Sr2CoGeO6 (P4/mmm), (001) surface / DFT (r2SCAN) / γ$_{surf}$: 0.9 J/m2
orthorhombic BaNaPd (Pnma, orthorhombic), (101) surface plane / DFT (r2SCAN) / γ$_{surf}$: 0.4 J/m2